First-principles data

α-MoTe2
functional: DFT (LDA)
hole mass (harmonic mean over directions): 1.509 m_e

rock-salt BaTe (Fm-3m, #225)
functional: DFT (PBEsol)
hole mass (harmonic mean over directions): 0.363 m_e
highest zone-centre vibration of the computed cell: 103.0 cm⁻¹

AlRbO2 (Pna21, #33)
functional: DFT (PBEsol)
hole mass (harmonic mean over directions): 1.900 m_e

Sn3MgO4 (Pmm2, #25)
functional: revTPSS
hole mass (harmonic mean over directions): 0.591 m_e

In2Al5AsSbP5 (Cm)
functional: DFT (LDA)
hole mass (harmonic mean over directions): 0.363 m_e

PbBaS2 (R-3m, #166)
functional: DFT (PBE)
remark: doubtful
hole mass (harmonic mean over directions): 0.367 m_e

Cd2TeS (P-4m2)
functional: PBEsol+D3(BJ)
hole mass (harmonic mean over directions): 0.184 m_e
shear modulus (Hill average): 13.33 GPa
Young's modulus (Hill average): 36.92 GPa
energy of mixing from CdTe and CdS in the F-43m structure: 34.61 meV/atom
Poisson's ratio (Hill average): 0.385
longitudinal speed of sound in a polycrystal: 3.583 km/s

SnGeS2Se2 (Pm, #6)
functional: PBE+D3
remark: doubtful: the gap is so narrow that the bands may be inverted
hole mass (harmonic mean over directions): 0.551 m_e

Al2GaSbAs2 (F222, #22)
functional: DFT (r2SCAN)
hole mass (harmonic mean over directions): 0.178 m_e

CaH2O2 (P-3m1), sheet, 3 layers
functional: PBE+D3(BJ)
hole mass (harmonic mean over directions): 1.235 m_e

InAl3O6 (Pc, #7)
functional: DFT (PBEsol)
remark: doubtful
hole mass (harmonic mean over directions): 2.451 m_e

WSSe (Cm, #8), two-dimensional (2D) nanosheet, number of layers: 1
functional: DFT (PBE)
hole mass (harmonic mean over directions): 0.458 m_e

TiWO5 (Pmn21)
functional: DFT (r2SCAN)
hole mass (harmonic mean over directions): 2.345 m_e

MoWTe4 (Cm, #8)
functional: r2SCAN+D3(BJ)
hole mass (harmonic mean over directions): 1.340 m_e

Pt3ZnSO5 (Pm)
functional: WC
remark: doubtful
hole mass (harmonic mean over directions): 0.680 m_e

SnGeSi10 (Cm)
functional: GFN1-xTB (tight binding)
hole mass (harmonic mean over directions): 0.253 m_e
shear modulus (Hill average): 42.37 GPa
Young's modulus (Hill average): 108.4 GPa
highest zone-centre vibration of the computed cell: 470.1 cm⁻¹
Poisson's ratio (Hill average): 0.279
Vickers hardness (empirical estimate): 6.398 GPa

MoWTeSSe2 (Pm, #6)
functional: DFT (LDA)
hole mass (harmonic mean over directions): 1.035 m_e

ZnMgCl4 (P2/m, #10), two-dimensional (2D) nanosheet, 2 layers thick
functional: PBEsol+D3(BJ)
remark: doubtful
hole mass (harmonic mean over directions): 1.105 m_e

W3MoS4Te2Se2 (Pm)
functional: DFT (LDA)
hole mass (harmonic mean over directions): 1.024 m_e

Sn3GeS8 (P2/m, #10), two-dimensional (2D) nanosheet, 2 layers thick
functional: r2SCAN+D3(BJ)
hole mass (harmonic mean over directions): 0.420 m_e

MoWS4 (Cm, #8), two-dimensional (2D) nanosheet, 2 layers thick
functional: DFT (LDA)
hole mass (harmonic mean over directions): 0.841 m_e

W2SSe2Te (Cm, #8), two-dimensional (2D) nanosheet, 2 layers thick
functional: rev-vdW-DF2
hole mass (harmonic mean over directions): 0.517 m_e

Al2ScInO6 (R3, #146)
functional: DFT (PBE)
remark: doubtful
hole mass (harmonic mean over directions): 4.345 m_e

3R-WS2, two-dimensional (2D) nanosheet, 2 layers thick
functional: r2SCAN+D3(BJ)
hole mass (harmonic mean over directions): 0.936 m_e

In2Ga3AlN6 (Cm)
functional: DFT (PBEsol)
hole mass (harmonic mean over directions): 0.368 m_e

AgCu3O2 (R-3m)
functional: PBEsol+U+D3
hole mass (harmonic mean over directions): 1.473 m_e
shear modulus (Hill average): 6.69 GPa
Young's modulus (Hill average): 19.64 GPa
elastic constant C11: 104.8 GPa
elastic constant C12: 84.16 GPa

Hf2SrBaO6 (Cmmm, #65)
functional: DFT (PBE)
hole mass (harmonic mean over directions): 1.264 m_e

VScAs2Br2 (Pm, #6)
functional: rev-vdW-DF2
remark: doubtful
hole mass (harmonic mean over directions): 2.822 m_e

SnHf2S2Se4 (Cm, #8)
functional: PBE+rVV10L
hole mass (harmonic mean over directions): 0.329 m_e

GeSb2S2Te2 (R3m, #160)
functional: DFT (LDA)
hole mass (harmonic mean over directions): 0.526 m_e

Ge2TeSe (Pmc21), sheet, 4 layers
functional: vdW-DF-cx
remark: doubtful: the gap is so narrow that the bands may be inverted
hole mass (harmonic mean over directions): 0.234 m_e

AlInO3 (Cm, #8)
functional: DFT (LDA)
remark: doubtful
hole mass (harmonic mean over directions): 2.899 m_e